DFT results

With r²SCAN, we obtain for SrZnIn6 in P4/mmm an interband ε2 (3 eV) of 14 and an interband ε2 (5 eV) of 2.4. Calculations on Ta6Nb5Rh in Immm with r²SCAN yield an elastic constant (C11) of 262 GPa, an elastic constant (C12) of 149 GPa, an elastic constant (C13) of 180 GPa, an elastic constant (C22) of 294 GPa, an elastic constant (C23) of 153 GPa and an elastic constant (C33) of 275 GPa. With r²SCAN, we obtain for NbCuZnAl in Pmmm an absorption of a small sphere in water (400 to 700 nm) of 12 μm²/μm³ and an absorption of a small sphere in water (700 to 1350 nm) of 8.5 μm²/μm³. Calculations on MgPd6As2 in C2/m with r²SCAN yield a mean Bader basin volume (Mg) of 5.2 Å³, a mean Bader basin volume (Pd) of 17.1 Å³ and a mean Bader basin volume (As) of 15.3 Å³. Calculations on Bi2Ta3Se6 in P63/mcm with r²SCAN+rVV10 yield a mean Bader basin volume (Bi) of 38.8 Å³, a mean Bader basin volume (Ta) of 14.1 Å³ and a mean Bader basin volume (Se) of 26.0 Å³. With r²SCAN, we obtain for Hf2ZrNi in P4/mmm a formation energy of -0.2 eV per atom. With r²SCAN, we obtain for GdRu2Ge2 in I4/mmm a nearest neighbours (Ru–Ge) of 2.42 Å and a nearest neighbours (Gd–Ru) of 3.25 Å. With r²SCAN, we obtain for La5Co2Sn in I4/mcm a sizes of spin moments (with spin-orbit coupling, Co) of 1.15 μB.